Crystal  Space group  Theory  Calculated E_gap [eV]
NaIn2LaP2  P-3m1, no. 164  HSE06 hybrid DFT  0.00